Computed values

PrZnSbO (space group P4/nmm), evaluated at temperature T = 600 K by r2SCAN => median heat-carrier speed in the least thermally conductive direction 1.6 km/s, median relaxation time τ of the heat carriers in the most thermally resistive direction 11 ps
BaCuF5 (space group Immm), at 300 K by r2SCAN => median heat-carrier speed in the least thermally conductive direction 1.3 km/s, median relaxation time τ of the heat carriers in the most thermally resistive direction 1.3 ps
monoclinic NiP2 (space group C2/c), evaluated at temperature T = 600 K by r2SCAN => median phonon group velocity (heat-carrying modes, κ_max direction) 3.5 km/s, median lifetime of heat-carrying phonons along the direction of highest thermal conductivity 8.3 ps
CuGeS3 (space group P21/m), evaluated at temperature T = 300 K by r2SCAN+rVV10 => median heat-carrier speed in the least thermally conductive direction 1.4 km/s, median relaxation time τ of the heat carriers in the most thermally resistive direction 25 ps